DFT results

Within r2SCAN+rVV10, rutile TiO2 (biaxially strained (001) film, ε = -3%, space group P42/mnm) (remark: not checked against measurements) is found to have an oxygen character of the valence-band-edge states of 1 and a Ti-projected weight of the conduction band edge of 0.97.